First-principles data

Q: What does DFT (r2SCAN) give for an O vacancy in a stack of amorphous SiO2 between TaN(001) electrodes with 4.0 more O per nm² (3.9 Å from the electrode's outer plane at interface 2, in the amorphous SiO2, at a site bonded to 2 Si, 8.0×10¹³ per cm²) (remark: one site in one model; in the electrode's N vacancy, the O ends in a void beside the site; not checked against measurements)?
A: The energy to transfer this site's O into an inner interstitial site of the electrode (negative if energetically favourable) is 3.15 eV and the ΔE_scav for O from this site into a N vacancy already present in the electrode (< 0 favourable) is 3.05 eV.